Q: What does r2SCAN with half a core hole give for an O atom (neighbours Ga at 1.85 Å (which has 4 O), Ga at 1.96 Å (5 O), In at 2.16 Å (5 O)) in InGaZnO4 in the amorphous state (defect-free, melt-quenched sample 1, broadened by 1 eV, energy scale aligned to the experimental peak of ZnO) (remark: such values missed their lab check; a learned potential made the glass)?
A: The O K-edge absorption threshold (taken at a cross-section of 0.25 Mb) is 532.53 eV, the center of gravity of the O K-edge absorption from 528 to 548 eV is 538.84 eV, the position of the 1st of 2 absorption peaks at the O K edge is 535.3 eV and the energy of the 2nd of 2 peaks in the O K-edge XANES is 543.5 eV.